Calculated properties

crystal; space group; theory; remark; ω_max(Γ) [cm^-1]
In3Al2N2Sb3; R3m; MACE-MPA-0 (machine-learned potential); without LO-TO splitting; 687
Mo5Ir; Amm2; PET-OMat-S (machine-learned potential); without LO-TO splitting; 227